## AlGa2N2P (space group Imm2)
r2SCAN+D4 results
hole eff. mass (directional harmonic avg.): 0.437 m_0

## Sn2ZrS5Se (space group P3m1)
GLLB-SC results
hole eff. mass (directional harmonic avg.): 0.613 m_0

## LaAcCs2S4 (space group P2/m)
TM results
remark: doubtful
hole eff. mass (directional harmonic avg.): 0.800 m_0

## Al2Ga3InN6 (space group P3m1)
r²SCAN results
hole eff. mass (directional harmonic avg.): 0.683 m_0

## Cd3Zn2Te5 (space group I-4m2)
PBEsol results
hole eff. mass (directional harmonic avg.): 0.155 m_0
isotropic shear modulus μ (Hill approximation): 17.14 GPa
VRH-averaged elastic modulus E: 45.57 GPa
C11: 71.53 GPa
C12: 24.17 GPa

## InRbS2 (space group I4/mcm)
optB88-vdW results
hole eff. mass (directional harmonic avg.): 0.781 m_0

## Bi3ScS3Te3 (space group Pm)
rVV10 results
remark: doubtful
hole eff. mass (directional harmonic avg.): 0.245 m_0

## CaBa2Se3 (space group P-3m1)
mBJ results
hole eff. mass (directional harmonic avg.): 0.655 m_0

## BeZnTeS (space group Cm)
HLE17 results
remark: doubtful
hole eff. mass (directional harmonic avg.): 0.429 m_0

## LaSbAs2O8 (space group I-4)
r²SCAN results
hole eff. mass (directional harmonic avg.): 1.022 m_0
highest zone-center phonon frequency of the computed cell: 811.9 1/cm

## Ca3At2I4 (space group P-1)
rVV10 results
hole eff. mass (directional harmonic avg.): 0.565 m_0
isotropic shear modulus μ (Hill approximation): 8.16 GPa
VRH-averaged elastic modulus E: 20.95 GPa
highest zone-center phonon frequency of the computed cell: 198.4 1/cm
energy relative to the composition-weighted average of CaAt2 and CaI2 in their P-3m1 forms: 1.344 meV per atom
Hill-averaged Poisson ratio: 0.283

## YHBr2 (space group P6_3/mmc)
MN15-L results
hole eff. mass (directional harmonic avg.): 2.665 m_0

## LiGaSTe (space group Cc)
LDA results
remark: doubtful
hole eff. mass (directional harmonic avg.): 0.456 m_0

## FrK2F3 (space group P-3m1)
HSE06 results
remark: doubtful
hole eff. mass (directional harmonic avg.): 5.774 m_0

## Mg2LuNbO6 (space group R3)
r2SCAN+D3(BJ) results
remark: doubtful
hole eff. mass (directional harmonic avg.): 1.979 m_0

## Rb2SeCl4Br2 (space group I4/mmm)
EV93 results
hole eff. mass (directional harmonic avg.): 1.636 m_0

## RhCaTlI6 (space group P312)
r2SCAN-L results
remark: doubtful
hole eff. mass (directional harmonic avg.): 2.709 m_0

## Ge3Si (space group P-4m2), at p = 6 GPa
PBEsol results
hole eff. mass (directional harmonic avg.): 0.123 m_0

## K2CaGeO4 (space group I-4)
vdW-DF-C09 results
remark: doubtful
hole eff. mass (directional harmonic avg.): 5.398 m_0

## MgGe3S2Se2 (space group R-3m)
SOGGA results
hole eff. mass (directional harmonic avg.): 0.242 m_0

## Al3Ga2InP6 (space group P3m1)
optB88-vdW results
hole eff. mass (directional harmonic avg.): 0.359 m_0

## CdBi2Te2Se2 (space group C2)
r2SCAN-L results
hole eff. mass (directional harmonic avg.): 0.547 m_0

## K2NaAlF6 (space group Fm-3m)
PBEsol results
remark: doubtful
hole eff. mass (directional harmonic avg.): 3.519 m_0

## TiSiO4 (space group I-4m2)
r²SCAN results
remark: doubtful
hole eff. mass (directional harmonic avg.): 3.558 m_0